DFT results

crystal; symmetry; method; remark; ΔH_mix relative to AuIn2Sn2 (Fmm2) and AuIn2Ag2 (Fmm2) [meV per atom]
AuIn2AgSn; Amm2; PET-OMAD-S (machine-learned potential); doubtful: the cell and its end members may not have kept one structure; 26.89